Simulation summary

Be [P63/mmc], in tension along [0001], other stresses relaxed by RPBE => true axial stress σ_t under 1% tensile strain 3.58 GPa, true axial stress σ_t under 2.5% tensile strain 8.74 GPa, true axial stress σ_t under 5% tensile strain 15.4 GPa, true axial stress σ_t under 7.5% tensile strain 18.4 GPa, true axial stress σ_t under 10% tensile strain 20.2 GPa, true axial stress σ_t under 12.5% tensile strain 21.0 GPa
scandium trialuminide (Al3Sc) [Pm-3m], L12 structure, under a constant hydrostatic tension of 2 GPa, in tension along [111], other stresses relaxed, stress and strain counted from the hydrostatic state by GGA-PBEsol => true axial stress σ_t under 30% tensile strain 13.8 GPa, true axial stress σ_t under 32.5% tensile strain 13.6 GPa
Ni [Fm-3m], in tension along [211], other stresses relaxed by RPBE (remark: past the first instability in PBEsol) => true axial stress σ_t under 10% tensile strain 16.9 GPa, true axial stress σ_t under 12.5% tensile strain 19.1 GPa, true axial stress σ_t under 15% tensile strain 20.5 GPa, true axial stress σ_t under 17.5% tensile strain 21.3 GPa, true axial stress σ_t under 20% tensile strain 21.4 GPa, true axial stress σ_t under 22.5% tensile strain 20.9 GPa
gallium(III) antimonide (GaSb) [F-43m], in tension along [100], other stresses relaxed by GGA-PBEsol => true axial stress σ_t under 1% tensile strain 0.59 GPa, true axial stress σ_t under 2.5% tensile strain 1.50 GPa, true axial stress σ_t under 5% tensile strain 3.06 GPa, true axial stress σ_t under 7.5% tensile strain 4.63 GPa, true axial stress σ_t under 10% tensile strain 6.12 GPa, true axial stress σ_t under 12.5% tensile strain 7.54 GPa
SiC [F-43m], under a constant hydrostatic pressure of 8 GPa, in tension along [100], other stresses relaxed, stress and strain counted from the hydrostatic state by r²SCAN => true axial stress σ_t under 30% tensile strain 107.0 GPa, true axial stress σ_t under 32.5% tensile strain 110.2 GPa, true axial stress σ_t under 35% tensile strain 111.2 GPa, true axial stress σ_t under 37.5% tensile strain 109.6 GPa, true axial stress σ_t under 40% tensile strain 106.0 GPa
molybdenum (Mo) [Im-3m], periodically ordered alloy containing 1 Li_Mo per 16 Mo lattice sites, neutral Mo15Li cell of symmetry Pm-3m, in tension along [100], other stresses relaxed by GGA-PBEsol => true axial stress σ_t under 1% tensile strain 3.41 GPa, true axial stress σ_t under 2.5% tensile strain 8.13 GPa, true axial stress σ_t under 5% tensile strain 14.9 GPa, true axial stress σ_t under 7.5% tensile strain 20.3 GPa, true axial stress σ_t under 10% tensile strain 24.2 GPa, true axial stress σ_t under 12.5% tensile strain 26.1 GPa
MgF2 [P42/mnm], rutile-type structure, in tension along [001], other stresses relaxed by r²SCAN => true axial stress σ_t under 15% tensile strain 18.7 GPa, true axial stress σ_t under 17.5% tensile strain 20.4 GPa
tungsten monocarbide (WC) [P-6m2], WC-type structure, in tension along [2-1-13], other stresses relaxed by r²SCAN => true axial stress σ_t under 1% tensile strain 7.16 GPa, true axial stress σ_t under 2.5% tensile strain 17.1 GPa, true axial stress σ_t under 5% tensile strain 31.3 GPa, true axial stress σ_t under 7.5% tensile strain 42.4 GPa, true axial stress σ_t under 10% tensile strain 50.6 GPa, true axial stress σ_t under 12.5% tensile strain 56.5 GPa
niobium trialuminide (NbAl3) [I4/mmm], D022 structure, in uniaxial strain normal to (100), lateral lattice held by GGA-PBEsol (remark: past the first instability in r2SCAN) => true axial stress σ_t under 18% tensile strain 28.2 GPa, true axial stress σ_t under 21% tensile strain 29.2 GPa, true axial stress σ_t under 24% tensile strain 29.5 GPa, true axial stress σ_t under 27% tensile strain 29.2 GPa, true axial stress σ_t under 30% tensile strain 28.6 GPa
vanadium metal (V) [Im-3m], in tension along [100], other stresses relaxed by r²SCAN (remark: past the first instability in r2SCAN) => true axial stress σ_t under 7.5% tensile strain 10.9 GPa, true axial stress σ_t under 10% tensile strain 13.5 GPa, true axial stress σ_t under 12.5% tensile strain 15.8 GPa, true axial stress σ_t under 15% tensile strain 17.3 GPa, true axial stress σ_t under 17.5% tensile strain 17.9 GPa, true axial stress σ_t under 18.8% tensile strain 17.7 GPa
platinum dialuminide (PtAl2) [Fm-3m], fluorite-type structure, under a constant hydrostatic tension of 2 GPa, in tension along [100], other stresses relaxed, stress and strain counted from the hydrostatic state by RPBE (remark: past the first instability in r2SCAN) => true axial stress σ_t under 40% tensile strain 27.7 GPa, true axial stress σ_t under 42.5% tensile strain 28.7 GPa, true axial stress σ_t under 45% tensile strain 29.4 GPa, true axial stress σ_t under 47.5% tensile strain 29.9 GPa, true axial stress σ_t under 50% tensile strain 30.2 GPa, true axial stress σ_t under 52.5% tensile strain 30.2 GPa
iron monoaluminide (FeAl) [Pm-3m], in tension along [111], other stresses relaxed by RPBE => true axial stress σ_t under 15% tensile strain 24.9 GPa
elemental tin (Sn) [I41/amd], white-tin-type structure, in tension along [001], other stresses relaxed by RPBE => true axial stress σ_t under 1% tensile strain 0.57 GPa, true axial stress σ_t under 2.5% tensile strain 1.32 GPa
elemental ruthenium (Ru) [Fm-3m], under a constant hydrostatic tension of 2 GPa, in tension along [111], other stresses relaxed, stress and strain counted from the hydrostatic state by r²SCAN => true axial stress σ_t under 1% tensile strain 5.78 GPa, true axial stress σ_t under 2.5% tensile strain 13.9 GPa
palladium monosilicide (PdSi) [Pnma], MnP-type structure, axes b < a < c, in tension along [001], other stresses relaxed by r²SCAN => true axial stress σ_t under 15% tensile strain 11.7 GPa, true axial stress σ_t under 17.5% tensile strain 11.5 GPa, true axial stress σ_t under 20% tensile strain 9.72 GPa
W [Pm-3n], A15 structure, in tension along [100], other stresses relaxed by GGA-PBEsol (remark: past the first instability in r2SCAN) => true axial stress σ_t under 15% tensile strain 42.5 GPa, true axial stress σ_t under 17.5% tensile strain 45.0 GPa, true axial stress σ_t under 20% tensile strain 46.7 GPa, true axial stress σ_t under 22.5% tensile strain 47.9 GPa, true axial stress σ_t under 25% tensile strain 48.7 GPa, true axial stress σ_t under 27.5% tensile strain 49.2 GPa
CoAl [Pm-3m], in uniaxial strain normal to (100), lateral lattice held by GGA-PBEsol => true axial stress σ_t under 18% tensile strain 27.3 GPa, true axial stress σ_t under 21% tensile strain 29.1 GPa, true axial stress σ_t under 24% tensile strain 30.7 GPa, true axial stress σ_t under 27% tensile strain 32.3 GPa
cobalt monosilicide (CoSi) [P213], B20 structure, in tension along [111], other stresses relaxed by r²SCAN => true axial stress σ_t under 1% tensile strain 3.30 GPa, true axial stress σ_t under 2.5% tensile strain 7.92 GPa, true axial stress σ_t under 5% tensile strain 14.5 GPa, true axial stress σ_t under 7.5% tensile strain 20.0 GPa, true axial stress σ_t under 10% tensile strain 24.3 GPa, true axial stress σ_t under 12.5% tensile strain 27.6 GPa
zinc(II) sulfide (ZnS) [F-43m], in tension along [110], other stresses relaxed by RPBE => true axial stress σ_t under 15% tensile strain 8.62 GPa, true axial stress σ_t under 17.5% tensile strain 9.18 GPa, true axial stress σ_t under 20% tensile strain 9.53 GPa, true axial stress σ_t under 22.5% tensile strain 9.72 GPa, true axial stress σ_t under 25% tensile strain 9.74 GPa, true axial stress σ_t under 27.5% tensile strain 9.65 GPa
niobium(IV) carbide (NbC) [Fm-3m], in tension along [110], other stresses relaxed by GGA-PBEsol (remark: past the first instability in r2SCAN) => true axial stress σ_t under 40% tensile strain 62.8 GPa, true axial stress σ_t under 42.5% tensile strain 62.2 GPa, true axial stress σ_t under 45% tensile strain 61.3 GPa